{"formula": "lead selenide", "sg": "Cmcm, orthorhombic", "measured": "PbSe (Fm-3m): hole mass = 0.34 m_e (weighted average)", "xc": "rev-vdW-DF2", "remark": "doubtful", "hole mass (harmonic mean over directions) [m_e]": 0.172}
{"formula": "ordered Al₀.₇₅Ga₀.₂₅Te₀.₃₇₅Se₀.₆₂₅", "sg": "Pm, monoclinic", "xc": "r2SCAN+D3(BJ)", "hole mass (harmonic mean over directions) [m_e]": 0.424}
{"formula": "SnPb3F8", "sg": "Pm-3m", "xc": "DFT-PBE", "hole mass (harmonic mean over directions) [m_e]": 2.305}
{"formula": "InAl2N3", "sg": "Cmc21", "xc": "DFT-PBEsol", "hole mass (harmonic mean over directions) [m_e]": 0.561}
{"formula": "ordered InSe₀.₇₅S₀.₂₅", "sg": "Pm, monoclinic", "xc": "DFT (LDA)", "remark": "doubtful: the gap is so narrow that the bands may be inverted", "hole mass (harmonic mean over directions) [m_e]": 0.088}
{"formula": "ordered In₀.₂Ga₀.₆Al₀.₂P₀.₈As₀.₂", "sg": "Cm, monoclinic", "xc": "DFT-r2SCAN", "hole mass (harmonic mean over directions) [m_e]": 0.249, "energy of mixing from Ga4AlP4As and In4AlP4As in the Cm structure [meV/atom]": 9.217}
{"formula": "ordered RbAl₀.₇₅Ga₀.₂₅O₂", "sg": "P4̄m2, tetragonal", "xc": "DFT-PBE", "remark": "doubtful", "hole mass (harmonic mean over directions) [m_e]": 2.029}
{"formula": "TiSc₂SiO₇", "sg": "Cm, monoclinic", "xc": "DFT-PBE", "remark": "doubtful", "hole mass (harmonic mean over directions) [m_e]": 5.411}
{"formula": "WCrLa₄O₁₂", "sg": "Amm2, orthorhombic", "xc": "DFT-PBEsol", "remark": "doubtful", "hole mass (harmonic mean over directions) [m_e]": 2.185}
{"formula": "ScLuY₂O₆", "sg": "R3, rhombohedral", "xc": "mBJ", "remark": "doubtful", "hole mass (harmonic mean over directions) [m_e]": 2.165}
{"formula": "ordered Hf₀.₅Zr₀.₅NCl", "sg": "C2/m, monoclinic", "case": "nanosheet, 2 ML", "xc": "PBE+D3(BJ)", "hole mass (harmonic mean over directions) [m_e]": 1.910}
{"formula": "alpha-molybdenum ditelluride", "case": "nanosheet, 1-layer", "xc": "DFT-PBE", "hole mass (harmonic mean over directions) [m_e]": 0.700}
{"formula": "LuY₃O₆", "sg": "Cm, monoclinic", "xc": "DFT-r2SCAN", "hole mass (harmonic mean over directions) [m_e]": 0.969, "highest zone-centre vibration of the computed cell [cm⁻¹]": 609.2, "energy of mixing from Y2O3 and Lu2O3 in the P-3m1 structure [meV/atom]": 1.869}
{"formula": "corundum-type cobalt(III) oxide", "xc": "DFT-PBEsol", "hole mass (harmonic mean over directions) [m_e]": 3.468}
{"formula": "ordered Mg₃As₁.₅P₀.₅", "sg": "R3̄m, rhombohedral", "xc": "PW91", "hole mass (harmonic mean over directions) [m_e]": 0.492}
{"formula": "ordered W₀.₅Mo₀.₅O₃", "sg": "Pmn2₁, orthorhombic", "xc": "DFT-PBE", "hole mass (harmonic mean over directions) [m_e]": 1.772}
{"formula": "AlZnScO₄", "sg": "R3m, rhombohedral", "xc": "DFT-r2SCAN", "remark": "doubtful", "hole mass (harmonic mean over directions) [m_e]": 1.778}
{"formula": "ordered Na₀.₇₅Li₀.₂₅H", "sg": "Pm3̄m, cubic", "xc": "PW91", "hole mass (harmonic mean over directions) [m_e]": 1.041, "shear modulus (Hill average) [GPa]": 21.93, "Young's modulus (Hill average) [GPa]": 51.15, "highest zone-centre vibration of the computed cell [cm⁻¹]": 905.6, "Poisson's ratio (Hill average)": 0.166, "longitudinal speed of sound in a polycrystal [km/s]": 6.539}
{"formula": "antimony trisulfide", "sg": "P3̄m1, trigonal", "xc": "PBE+D3(BJ)", "hole mass (harmonic mean over directions) [m_e]": 0.611}
{"formula": "ordered PbZr₀.₅Ti₀.₅O₃", "sg": "P4mm, tetragonal", "xc": "DFT-r2SCAN", "hole mass (harmonic mean over directions) [m_e]": 0.567}
{"formula": "2H-WSSe", "case": "nanosheet, 3 ML", "xc": "r2SCAN+D3(BJ)", "hole mass (harmonic mean over directions) [m_e]": 1.094}
{"formula": "VTaAl₂O₈", "sg": "I4̄, tetragonal", "xc": "DFT-r2SCAN", "remark": "doubtful", "hole mass (harmonic mean over directions) [m_e]": 2.469}
{"formula": "PbRb₄Cl₆", "sg": "R3̄c, rhombohedral", "xc": "DFT-PBE", "hole mass (harmonic mean over directions) [m_e]": 3.342}
{"formula": "ordered Ba₃Si₀.₅Ge₀.₅I₂", "sg": "Fdd2, orthorhombic", "xc": "PW91", "hole mass (harmonic mean over directions) [m_e]": 2.511}
{"formula": "ordered AlP₀.₂As₀.₈", "sg": "Imm2, orthorhombic", "xc": "DFT-PBEsol", "hole mass (harmonic mean over directions) [m_e]": 0.412, "shear modulus (Hill average) [GPa]": 40.48, "Young's modulus (Hill average) [GPa]": 102.9, "Poisson's ratio (Hill average)": 0.271, "Vickers hardness (empirical estimate) [GPa]": 6.113}
{"formula": "ordered AlP₀.₅As₀.₅", "sg": "P4̄m2, tetragonal", "xc": "PBE+D4", "hole mass (harmonic mean over directions) [m_e]": 0.289}
{"formula": "ordered Cd₀.₅Mg₀.₃₇₅Zn₀.₁₂₅Te", "sg": "I4̄m2, tetragonal", "xc": "RPBE", "hole mass (harmonic mean over directions) [m_e]": 0.262, "energy of mixing from CdZnTe2 and CdMgTe2 in the P-4m2 structure [meV/atom]": 2.370}
{"formula": "Bi₄NaO₆I", "sg": "P6/mmm, hexagonal", "xc": "DFT-PBEsol", "remark": "doubtful", "hole mass (harmonic mean over directions) [m_e]": 1.427}
{"formula": "Sn₄RbP₃O₁₂", "sg": "F4̄3c, cubic", "xc": "LAK", "hole mass (harmonic mean over directions) [m_e]": 2.399}
{"formula": "Cd₅PbSe₂S₃Te", "sg": "Cm, monoclinic", "xc": "DFT-PBEsol", "remark": "doubtful", "hole mass (harmonic mean over directions) [m_e]": 0.711}
{"formula": "ZrTiN2Cl2", "sg": "P2/m", "xc": "PBE+D3(BJ)", "hole mass (harmonic mean over directions) [m_e]": 0.852}
{"formula": "AlScY₂O₆", "sg": "R3̄, rhombohedral", "xc": "DFT (LDA)", "hole mass (harmonic mean over directions) [m_e]": 0.959}